A vacancy of Ga next to interstitial H in β-Ga2O3 [C2/m] (on the Ga site with 4 O neighbours at a mean 1.84 Å, net spin 2 μB at charge 0 and 1 μB at charge -1, in a metastable form at charge 0) was studied in DD-r²SCAN (remark: one charge is never the lowest (negative U); the spin is unsure; the carrier changes its orbital on the way; from an extrapolated curve; such barriers missed their lab check, and real ones can be far lower), where its classical capture barrier from the configuration-coordinate curves (electron capture at charge 0) equals 0.67 eV.
The (O_i + Zr_Si) complex in α-quartz SiO2 (μ_tot(q = +2) = 2 μB, μ_tot(q = +1) = 1 μB) was studied in HISS (remark: it has rearranged away from the named sites; one vibration describes it poorly; such barriers missed their lab check, and real ones can be far lower), where its classical capture barrier from the configuration-coordinate curves (hole capture at charge +1) equals 0.25 eV.